Calculated properties

| Crystal | System | Theory | Remark | Result |
|---|---|---|---|---|
| silicon vacancy close to the Si(001)/Al<sub>2</sub>O<sub>3</sub> interface | 3.0 Å into the Si from interface 2, the lower (001) face of Si against Al2O3, at a site bonded to 4 Si | DFT-r2SCAN | one site in one model; includes a wider rearrangement of the stack; a broken-symmetry spin state; the same calculation in HSE06 missed its lab check | effective correlation energy U (charge -1) 0.23 eV |
| an Al vacancy near the interface of pseudomorphic Al0.25Ga0.75N on GaN(0001) | 6.1 Å into the Al0.25Ga0.75N from interface 2, the N face, (000-1), of GaN against Al0.25Ga0.75N, at a site bonded to 4 N | DFT-r2SCAN | one site in one model; the same calculation in HSE06 missed its lab check | effective correlation energy U (charge -1) 0.40 eV; effective correlation energy U (charge -2) 0.30 eV |
| near-interface La_Si in the Si<sub>4</sub>O<sub>5</sub>N<sub>2</sub>/Si(001) system | 1.5 Å into the amorphous Si4O5N2 from interface 2, at a site bonded to 1 N + 3 O | DFT-r2SCAN | one site in one model; the same calculation in HSE06 missed its lab check | effective correlation energy U (charge 0) 0.67 eV |
| self-trapped holes (a peroxide at charge +2) in amorphous In-Ga-Zn oxide (In:Ga:Zn = 2:1:2) | on atoms within a few Å of an O site at the top of the valence band, originally bonded to Zn at 1.91 Å, Zn at 1.95 Å, In at 2.04 Å, Zn at 2.22 Å | DFT-r2SCAN | a learned potential made the glass; not checked against measurements, and a related check on crystals missed; a single hole may be bound too weakly; one site in one model; the holes would rather be in the valence band | effective correlation energy U -0.05 eV |
| near-interfacial oxygen vacancy in the HfO<sub>2</sub>/GaN(0001) system | 3.5 Å into the amorphous HfO2 from interface 2, the N face, (000-1), of GaN against HfO2, at a site bonded to 4 Hf | DFT-HSE06 | one site in one model; includes a wider rearrangement of the stack; a nearby site is lower; a lower state of another sort isn't counted; not converged with the cell's size; a lower structure may be missing; this method missed its lab check | effective correlation energy U (charge +1) -1.50 eV |
| interstitial O in amorphous Ga-Zn oxide (Ga:Zn = 1:1) | at a site where it rests at charge 0 as a peroxide ion, with O bonded to Ga at 1.92 Å, Ga at 1.93 Å, and O bonded to Zn at 2.04 Å, Zn at 2.13 Å | HSE06 (relaxed in HSE06) | a learned potential made the glass; not checked against measurements, and a related check on crystals missed; one site in one model; may include the glass's own relaxation; includes a lasting rearrangement of the glass; a lower form of another sort isn't counted | effective correlation energy U -1.04 eV |
| O vacancy close to the SiO<sub>2</sub>/Al<sub>0.25</sub>Ga<sub>0.75</sub>N interface for the two polar orientations of Al<sub>0.25</sub>Ga<sub>0.75</sub>N | 1.4 Å into the amorphous SiO2 from interface 2, the N face, (000-1), of Al0.25Ga0.75N against SiO2, at a site bonded to 2 Si | TASK | one site in one model; not converged with the cell's size; the same calculation in HSE06 missed its lab check | effective correlation energy U (charge +1) -1.29 eV |
| an O vacancy near the interface of SiO2 on GaN(1-100) | 4.5 Å into the amorphous SiO2 from interface 1, at a site bonded to 2 Si | TASK | one site in one model; not converged with the cell's size; the same calculation in HSE06 missed its lab check | effective correlation energy U (charge +1) -1.23 eV |
| interstitial O atom in the vicinity of the a-HfO<sub>2</sub>/a-InGaZn<sub>4</sub>O<sub>7</sub> interface | 0.1 Å into the amorphous InGaZn4O7 from interface 2, bonded to 2 O at charge +2, bonded to 1 Ga + 1 Hf + 1 Zn at charge -2 | DFT-HSE06 | one site in one model; not converged with the cell's size; this method missed its lab check | effective correlation energy U (charge -1) -1.12 eV |
| Ga-vacancy defect near the interface of a pseudomorphically strained Al<sub>0.5</sub>Ga<sub>0.5</sub>N epilayer on GaN(0001) | 1.0 Å into the GaN from interface 1, the Ga face, (0001), of GaN against Al0.5Ga0.5N, at a site bonded to 4 N | TASK | one site in one model; the defect moves or rebonds away from this site; a broken-symmetry spin state; the same calculation in HSE06 missed its lab check | effective correlation energy U (charge +1) 0.39 eV |
| interstitial N atom in the vicinity of the a-Al<sub>2</sub>O<sub>3</sub>/a-InGa<sub>3</sub>Zn<sub>2</sub>O<sub>8</sub> interface | 0.7 Å into the amorphous InGa3Zn2O8 from interface 2, bonded to 1 In + 2 O at charge +3, bonded to 1 Ga + 1 O + 2 Zn at charge -1 | TASK | one site in one model; includes a wider rearrangement of the stack; not converged with the cell's size; the same calculation in HSE06 missed its lab check | effective correlation energy U (charge +2) 0.50 eV |
| near-interface V_Ga for Si<sub>3</sub>N<sub>4</sub> on polar-face Al<sub>0.25</sub>Ga<sub>0.75</sub>N | 0.7 Å into the Al0.25Ga0.75N from interface 1, the metal face, (0001), of Al0.25Ga0.75N against Si3N4, at a site bonded to 4 N | HISS | one site in one model; includes a wider rearrangement of the stack; the same calculation in HSE06 missed its lab check | effective correlation energy U (charge +1) 1.42 eV; effective correlation energy U (charge 0) -0.48 eV |
| C interstitial near the nitrided SiO<sub>2</sub>/4H-SiC interface on the polar faces | 5.4 Å into the 4H-SiC from interface 2, the C face, (000-1), of 4H-SiC against nitrided SiO2, bonded to 1 C + 2 Si at charge +2, bonded to 4 Si at charge -2 | HISS | one site in one model; the defect moves or rebonds away from this site; its depth differs with its charge; the same calculation in HSE06 missed its lab check | effective correlation energy U (charge -1) 0.25 eV |
| interstitial H near the interface of amorphous SiO2 on β-Ga2O3(-201) | 5.9 Å into the amorphous SiO2 from interface 2, bonded to 1 O at charge +1, bonded to 1 Si at charge -1 | DFT-r2SCAN | one site in one model; includes a wider rearrangement of the stack; not converged with the cell's size; its depth differs with its charge; the same calculation in HSE06 missed its lab check | effective correlation energy U (charge 0) -3.31 eV |
| gallium vacancy near the interface of an Al<sub>2</sub>O<sub>3</sub> layer on the Ga-terminated GaAs(001) surface | 9.0 Å into the GaAs from interface 2, the lower cation-terminated (001) face of GaAs against Al2O3, at a site bonded to 4 As | HISS | one site in one model; the defect moves or rebonds away from this site; not converged with the cell's size; the same calculation in HSE06 missed its lab check | effective correlation energy U (charge 0) -1.13 eV; effective correlation energy U (charge -1) 0.54 eV |
| In on Si's site near the interface of amorphous SiO2 on amorphous InGaZnO4 (model 2) | 0.3 Å into the amorphous SiO2 from interface 1, at a site bonded to 4 O | TASK | one site in one model; includes a wider rearrangement of the stack; involves a charge at which the stack's own anions bond to each other; not converged with the cell's size; the same calculation in HSE06 missed its lab check | effective correlation energy U (charge 0) 0.79 eV |